At the r²SCAN+rVV10 shifted to the HSE06 gap level, Ba2AgGaSe5 (Cmc21) shows a zero-frequency electronic refractive index of 2.65, a high-frequency relative permittivity of 7.01, a 589 nm refractive index of 2.93, a birefringence Δn at long wavelengths of 0.429, a birefringence (λ = 589 nm) of 0.779 and a photon energy at which the direct absorption coefficient reaches 1 μm⁻¹ of 1.81 eV. At the r2SCAN level, BiTiGeO6 (P-31c) shows a spectral width of the indefinite-permittivity range of 0.09 eV and a mean imaginary dielectric constant ε₂ due to interband transitions at wavelengths of 800 to 2500 nm of 1.0. According to r2SCAN, RhRuSe<sub>4</sub> (#14) has an optical reflectivity R at 450 nm of 49 %, an optical reflectivity R at 550 nm of 47 %, an optical reflectivity R at 633 nm of 46 % and an optical reflectivity R at 650 nm of 45 %. According to r²SCAN+rVV10, Ba<sub>2</sub>LaGaSe<sub>5</sub> (#2) has a volume per atom of 30.4 Å^3/atom. At the r2SCAN level, Ag<sub>7</sub>AsS<sub>6</sub> (#198) shows a barycentre of the filled part of the S 3p band referenced to the valence band edge E<sub>v</sub> of -3.09 eV. At the HSE06 level, Ag<sub>6</sub>Mo<sub>10</sub>O<sub>33</sub> (#2) shows a calculated band gap of 3.12 eV. At the r²SCAN+U+rVV10 level, ordered Rb<sub>0.5</sub>Li<sub>0.5</sub>FeI<sub>4</sub> (#147) shows an in-plane (ab) hole effective mass of 3.4 mₑ and a c-axis hole effective mass of 2.6 mₑ. At the r²SCAN+rVV10 level, Cs<sub>2</sub>Np<sub>2</sub>VSe<sub>6</sub> (#12) shows a m<sub>h</sub>* along b of 12 mₑ, a hole effective mass at 8 degrees from the crystallographic a direction of 15 mₑ and a hole eff. mass (8° from ab-plane normal) of 23 mₑ. At the r²SCAN+rVV10 shifted to the HSE06 gap level, oxovanadium(V) phosphate (#85) shows a photon energy at which the direct absorption coefficient reaches 1 μm⁻¹ of 3.72 eV, a calculated absorption onset relative to the band gap of 0.07 eV, a photon energy at which the direct absorption coefficient reaches 10 μm⁻¹ of 3.94 eV, an α at 589 nm (direct transitions only) of 0.00 per μm and an ideal solar cell efficiency for a 0.5 μm thick absorber with direct absorption only of 0.5 %. According to r2SCAN, tetragonal Fe2CeSi2 (I4/mmm) has a C<sub>11</sub> of 181 GPa, a C<sub>12</sub> of 92.9 GPa, a C<sub>13</sub> of 72.2 GPa, a C<sub>33</sub> of 210 GPa, a C<sub>44</sub> of 72.4 GPa and a C<sub>66</sub> of 96.3 GPa. At the r²SCAN+rVV10 level, thallium monoiodide (#63) shows an average Bader charge of Tl of 0.58 e and an average Bader charge of I of -0.58 e. At the r2SCAN level, KOs<sub>2</sub>O<sub>6</sub> (#227) shows an unsigned quadrupole coupling constant (QCC) of O of 4.44 MHz and a highest pure quadrupole resonance frequency of oxygen of 1.31 MHz. According to r2SCAN, Y<sub>3</sub>RhIr<sub>2</sub>InSn<sub>2</sub> (#38) has a spectral position of the reflectivity minimum of 650 nm and a reflectance at the dip minimum of 41 %. According to r2SCAN, Mg<sub>6</sub>In<sub>2</sub>Ga (#189) (remark: metallic, and in good metals electrons carry most of the heat) has a bulk/shear modulus ratio of 2.23, a longitudinal acoustic velocity of 4.48 km/s, a speed of sound (transverse waves) of 2.37 km/s, a mean sound velocity v<sub>m</sub> of 2.65 km/s, a T<sub>D</sub> of 283 K and a minimum lattice thermal conductivity of 0.66 W/m·K. According to r²SCAN+rVV10, Ba<sub>8</sub>Bi<sub>5</sub>S (#82) has an average Bader volume of Ba of 31.0 Å3, an average Bader volume of Bi of 56.4 Å3 and an average Bader volume of S of 41.2 Å3. According to r²SCAN+U, Pu<sub>7</sub>O<sub>12</sub> (#148) has a resistivity–mean free path product along the worst axis of 187 ×10⁻¹⁶ Ω m² and a degree of spin polarization of the current of 100 %.